{"compound": "SiH3CH3* → CH3* + SiH3* on TaSi2(10-12) with Si termination and a N(CH3)2 precoverage of 3.9 per nm²", "system": "periodic surface cell of 1.53 square nanometres", "method": "rev-vdW-DF2", "remark": "this method missed its lab check on clean surfaces' barriers; the layer rearranges into a higher form than its reference, and a lower one may exist; only an estimate, as no saddle converged", "Ea,app (from the gas-phase reactant) [eV]": 2.05}
{"compound": "substitutional indium (In_Hf) near the interface in an amorphous HfO2-on-InGaZnO4 stack, both layers amorphous", "system": "interface 1, depth 5.7 Å into a-HfO2, 7 oxygen neighbors", "method": "HSE06", "remark": "one site in one model; involves a charge at which the stack's own anions bond to each other; not converged with the cell's size; this method missed its lab check; includes rebonding", "offset ΔQ of the potential energy minima in the configuration coordinate diagram, +1/-1 [amu^½ Å]": 19.4}
{"compound": "clean β-Si3N4(10-10) slab", "system": "surface N atom (bonded to 4 Si; 1.9 Å below the adsorbate-free surface's top heavy atom) beside intact adsorbed aniline, surface coverage 0.76 nm⁻²", "method": "PBEsol ΔSCF on r2SCAN+rVV10 geometries", "remark": "its lab check passed, but had no case like this; at best metastable, as a reacted form is lower; a bond of the surface opens", "binding energy Eb of the nitrogen 1s level with respect to the vacuum level of the surface without adsorbates (calibrated to one measured line) [eV]": 404.28, "N 1s chemical shift referenced to the substrate's own N 1s line [eV]": 0.62}
{"compound": "C", "space_group": "Fd-3m, #227", "system": "substitutional manganese impurity, net spin moment: 1 μB for charge 0, 0 μB for charge -1", "method": "HISS", "remark": "such values missed their lab check", "Franck–Condon shift dFC in charge state 0, from the geometry of charge state -1 [eV]": 0.03, "Huang–Rhys factor S for relaxation in charge state 0 from the geometry of charge state -1": 0.30, "effective phonon energy at charge 0, 0/-1 configuration coordinate [meV]": 95, "Franck–Condon shift dFC in charge state -1, from the geometry of charge state 0 [eV]": 0.03, "Huang–Rhys factor S for relaxation in charge state -1 from the geometry of charge state 0": 0.31, "effective phonon energy at charge -1, 0/-1 configuration coordinate [meV]": 97}
{"compound": "the aqueous cleavage of the Si-N bond of Si(OH)3-NHSiH3 (a cluster model of silicon nitride) by water", "system": "2 further explicit waters, in pure water, associative path", "method": "ωB97M-V/SMD//B3LYP-D4", "remark": "this method missed its lab check", "complexation free energy at 25 °C (reactant complex minus separated reactants) [kJ/mol]": 15.2, "G(TS1) − ΣG(isolated reactants) at 25 °C (Si–O bond formation and 2 H transfers) [kJ/mol]": 93.5, "Gibbs free energy of the intermediate (adduct) relative to the separated reactants at 25 °C [kJ/mol]": 25.2, "Gibbs free energy change ΔG on going from the separated reactants to the second TS (Si–N scission) at 25 °C [kJ/mol]": 27.6, "ΔG of the product complex vs. separated reactants (25 °C) [kJ/mol]": -16.2}
{"compound": "reaction Ir(EtCp)(chd)* → Ir(cyclo[CH2CHCHCHCHCH])(EtCp)* + H* on Ir(111) precovered with 1.2 (EtCp) per nm²", "system": "1.61 nm² cell, chd: 1,3-cyclohexadiene", "method": "harmonic transition-state theory on rev-vdW-DF2", "remark": "this method missed its lab check on clean surfaces' barriers; any barrier to entering the layer is left out; may be too fast, as any rise to the separated fragments isn't counted", "decadic logarithm of the reactive sticking coefficient at 300 °C in the absence of blocking by the layer": -1.3}
{"compound": "interstitial O at the metastable form of the coincidence interface of IrAl(110) with O-terminated α-quartz SiO2(0001)", "system": "area per solute 1.27 nm², supercell with 10:6 surface cells, rotation angle 0°, in-plane strains in SiO2 of 1.4% and -0.6%", "method": "RPBE", "remark": "the same calculation in r2SCAN missed its lab check; an idealized interface, with no sites tried inside the SiO2; the partner has distorted; the clean interface may be only metastable; the conductor would break within itself first; the fracture surfaces are metastable; the bare oxygen-rich face may have a lower form", "Rice-Wang ΔW_sep per solute, solute retained on the cleaved IrAl surface (< 0 embrittling) [eV]": -2.42}
{"compound": "Dy2O3", "space_group": "Ia-3", "system": "interstitial Au", "method": "G0W0 from r2SCAN + r2SCAN relaxation energies", "remark": "a lower state may be missing; spin-orbit coupling matters here, and is left out; less sure for a partly filled d or f shell; the carriers may be the host's own; an unsure finite-size correction; a charge may not be stable; the host's gap may be too narrow; not converged with the cell's size; not checked against measurements", "ε(3+/4+) − Ev [eV]": 0.07}
{"compound": "zinc-blende InSb", "space_group": "F-43m, #216", "system": "selenium substitutional on antimony, under the most favourable growth conditions for the dopant, Δμ_Se = -1.31 eV and Δμ_Sb = -0.41 eV relative to the elemental phases", "method": "r2SCAN+rVV10 with HSE06 band edges + a hydrogenic model with r2SCAN's band mass", "remark": "an unsure finite-size correction; not checked against measurements", "defect formation energy of the 0 charge state for EF at the valence band edge [eV]": 0.34}
{"compound": "Al(111) clean surface", "system": "reaction TiCl4 → TiCl3* + Cl* (dissociative adsorption), 1.10 nm² simulation cell", "method": "RPBE//r2SCAN+rVV10", "remark": "not checked against measurements", "reaction energy relative to the separated reactants [eV]": 0.11}
{"compound": "gaseous GeCl(NH2)", "system": "name: amidochlorogermanium", "method": "binary-encounter-Bethe (BEB) theory on G0W0 levels//ωB97X-D3(BJ)", "remark": "this method missed its lab check", "maximum of the total ionization cross section σ_ion(E) for electron collisions [Å²]": 10.1}
{"compound": "6-cation-layer free-standing (0001) slab of hexagonal wurtzite GaN (P63mc)", "system": "2×2 supercell, 3 OH⁻ adsorbed on the positive surface and as many H⁺ on the negative surface per 35 Å² cell", "method": "one-shot HSE06 on r2SCAN+rVV10 orbitals and geometries", "remark": "not checked against measurements", "surface energy (mean of both faces, relative to the crystal and free H2O at 0 K) [J m-2]": 0.3, "energy with respect to bulk wurtzite (P63mc) and gas-phase H2O at 0 K [meV per cation]": 53.2}
{"compound": "threefold-coordinated C with one dangling bond and three C neighbours, near the SiO2/diamond(111) interface", "system": "0.7 Å into the diamond from interface 1, total charge 0, reaction: C• + HF → C-F + H", "method": "RPBE + transition-state theory with a kT/h prefactor", "remark": "one path at one site in one model; not checked against measurements", "log10 of the forward rate constant (s⁻¹) from the ZPE-corrected barrier at 125 °C": -25.1, "log10 of the forward rate constant (s⁻¹) from the ZPE-corrected barrier at 400 °C": -9.3, "log10 of the backward rate constant in s⁻¹, including ZPE correction, at 125 °C": 3.4, "log10 of the backward rate constant in s⁻¹, including ZPE correction, at 400 °C": 7.5}
{"compound": "zinc-blende GaP", "space_group": "F-43m, #216", "system": "palladium substitutional on gallium", "method": "HSE06", "r_min(Pd–P), charge state q = +1 [Å]": 2.30, "off-center displacement of Pd (charge state +1) [Å]": 0.23, "r_min(Pd–P), charge state q = 0 [Å]": 2.33, "off-center displacement of Pd (charge state 0) [Å]": 0.12, "r_min(Pd–P), charge state q = -1 [Å]": 2.32, "off-center displacement of Pd (charge state -1) [Å]": 0.15}
{"compound": "a bilayer of GaSe-type Ga2SeTe (Se-Ga-Ga-Te from the bottom) on ZrSe2 in AbC AccA stacking", "system": "sites lettered from the bottom, anions in capitals, strained to a common lattice", "method": "optB86b-vdW", "remark": "not checked against measurements; rough, as the gap is nearly or fully closed; sensitive to the choice of valence shells", "interlayer distance between facing atomic planes [Å]": 3.098}
{"compound": "Si(CH3)(CHCH2)* dissociating to SiCHCH2* + CH3* on Al/Cu-terminated η2 CuAl(001) in the b < c < a axis convention", "method": "r2SCAN+rVV10//rev-vdW-DF2", "remark": "the same calculation in rev-vdW-DF2 missed its lab check", "ETS − EIS, with the adsorbed reactant as initial state [eV]": 0.97}